- L12 TaRh3 (Pm-3m): PET-OMAD-S (machine-learned potential) (remark: without LO-TO splitting) highest optical phonon frequency at Γ 223 cm^-1
- In₆GaAlAs₈ (#160): PET-OMAD-S (machine-learned potential) (remark: without LO-TO splitting) highest optical phonon frequency at Γ 348 cm^-1